Simulation summary

With HSE06 hybrid DFT, we obtain for monoclinic Li3CuGa4Si8O24 (#5) a computed band gap of 3.45 eV.
With HSE06+D3, we obtain for tetragonal Ba2ZnGaPO3 (#129) a computed band gap of 1.32 eV.